[DFT-PBEsol] Mo3Ir (Pm-3n): DOS within ~0.4 eV of EF = 1.086 states/eV per atom
[WC] Li3Ag3Sn2 (Pmm2): DOS within ~0.4 eV of EF = 0.298 states/eV per atom